[PBE0-D3(BJ)//ωB97X-D3(BJ)] the gas-phase dissociative ionization e⁻ + SnF3I → SnF2I⁺ + F + 2 e⁻ (remark: not checked against measurements): thermochemical threshold at 0 K = 13.33 eV
[ωB97M-V//ωB97X-D3(BJ)] electron-impact cracking of SnHI2 gas to SnHI⁺ + I + 2e⁻ (remark: not checked against measurements): thermochemical threshold at 0 K = 9.99 eV
[CCSD(T)//ωB97X-D3(BJ)] electron-induced ion-pair dissociation of gaseous GaH2(AsH3) into AsH3⁺ and GaH2⁻ (remark: not checked against measurements): thermochemical threshold at 0 K = 8.84 eV
[B2GP-PLYP-D3(BJ)//ωB97X-D3(BJ)] gas-phase dipolar dissociation e⁻ + FeH → Fe⁺ + H⁻ + e⁻ (remark: not checked against measurements; spin-contaminated; a ground state's spin is unsure): thermochemical threshold at 0 K = 8.80 eV
[B2GP-PLYP-D3(BJ)//ωB97X-D3(BJ)] polar dissociation of an isolated CF2BrCF2Br molecule to CF2BrCFBr⁺ and F⁻ by electron impact, parent molecule: 1,2-dibromotetrafluoroethane (remark: not checked against measurements): thermochemical threshold at 0 K = 9.87 eV
[r2SCAN-D4//ωB97X-D3(BJ)] gas-phase dissociative electron attachment e⁻ + ZnMe(iBu) → Zn(iBu)⁻ + CH3 (remark: not checked against measurements): thermochemical threshold at 0 K = 2.19 eV
[r2SCAN-D4//ωB97X-D3(BJ)] gas-phase dissociative ionization e⁻ + SiF2(NHMe) → SiF2 + NHMe⁺ (rearranged) + 2 e⁻ (remark: not checked against measurements): thermochemical threshold at 0 K = 8.62 eV
[ωB97M-V//ωB97X-D3(BJ)] the gas-phase dissociative ionization e⁻ + ZrOCl2 → ZrOCl + Cl⁺ + 2 e⁻ (remark: not checked against measurements): thermochemical threshold at 0 K = 18.11 eV
[PBE0-D3(BJ)//ωB97X-D3(BJ)] the gas-phase dissociative ionization e⁻ + ZnEt(NiPr2) → Zn(NiPr2)⁺ + C2H5 + 2 e⁻ (remark: not checked against measurements; a ground state's spin is unsure): thermochemical threshold at 0 K = 9.71 eV
[B2GP-PLYP-D3(BJ)//ωB97X-D3(BJ)] the gas-phase dissociative electron attachment e⁻ + CF3OO → CF3O + O⁻, parent molecule: trifluoromethylperoxyl radical (remark: not checked against measurements): thermochemical threshold at 0 K = 1.05 eV
[r2SCAN-D4//ωB97X-D3(BJ)] loss of O⁻ from CoOBr2 on gas-phase electron attachment to leave neutral CoBr2 (remark: not checked against measurements): thermochemical threshold at 0 K = 1.48 eV
[r2SCAN-D4//ωB97X-D3(BJ)] the gas-phase dissociative ionization e⁻ + GeCl2(thf) → GeCl(thf) + Cl⁺ + 2 e⁻, thf: tetrahydrofuran (remark: not checked against measurements): thermochemical threshold at 0 K = 17.19 eV
[r2SCAN-D4//ωB97X-D3(BJ)] MoF5⁻ formation through loss of neutral NCO in DEA to gaseous MoF5(NCO) (remark: not checked against measurements): thermochemical threshold at 0 K = -0.04 eV
[B2GP-PLYP-D3(BJ)//ωB97X-D3(BJ)] process TaO2Cl(g) + e⁻ → TaO2(g) + Cl⁺(g) + 2e⁻ (remark: not checked against measurements): thermochemical threshold at 0 K = 17.44 eV
[B2GP-PLYP-D3(BJ)//ωB97X-D3(BJ)] gas-phase dissociative ionization e⁻ + AlH(nBu) → Al(nBu)⁺ + H + 2 e⁻ (remark: not checked against measurements): thermochemical threshold at 0 K = 9.11 eV
[r2SCAN-D4//ωB97X-D3(BJ)] loss of S⁻ from CrS2 on gas-phase electron attachment to leave neutral CrS (remark: not checked against measurements): thermochemical threshold at 0 K = 1.63 eV
[B2GP-PLYP-D3(BJ)//ωB97X-D3(BJ)] Ru(CO)2⁻ formation through loss of neutral PH3 in DEA to gaseous Ru(CO)2(PH3) (remark: not checked against measurements): thermochemical threshold at 0 K = 0.20 eV
[PBE0-D3(BJ)//ωB97X-D3(BJ)] polar dissociation of an isolated CI3 molecule to CI2⁺ and I⁻ by electron impact (remark: not checked against measurements): thermochemical threshold at 0 K = 7.13 eV
[B2GP-PLYP-D3(BJ)//ωB97X-D3(BJ)] electron-impact cracking of HfCl3(OSiH3) gas to HfCl2(OSiH3)⁺ + Cl + 2e⁻ (remark: not checked against measurements): thermochemical threshold at 0 K = 12.56 eV
[ωB97M-V//ωB97X-D3(BJ)] loss of F⁻ from LuOF on gas-phase electron attachment to leave neutral LuO (remark: not checked against measurements): thermochemical threshold at 0 K = 2.46 eV
[ωB97M-V//ωB97X-D3(BJ)] dissociative attachment (e + Te(SH) → SH⁻ + Te, gas phase) (remark: not checked against measurements): thermochemical threshold at 0 K = 0.00 eV
[ωB97M-V//ωB97X-D3(BJ)] the gas-phase dissociative electron attachment e⁻ + AsH2Br → AsH2 + Br⁻ (remark: not checked against measurements): thermochemical threshold at 0 K = -0.71 eV
[PBE0-D3(BJ)//ωB97X-D3(BJ)] gas-phase ion-pair formation e⁻ + SeH(OtBu) → Se(OtBu)⁺ + H⁻ + e⁻ (remark: not checked against measurements): thermochemical threshold at 0 K = 10.41 eV
[r2SCAN-D4//ωB97X-D3(BJ)] dissociative attachment of a free electron to OsOCl2 (gas phase, products OsOCl⁻ and Cl) (remark: not checked against measurements): thermochemical threshold at 0 K = 1.60 eV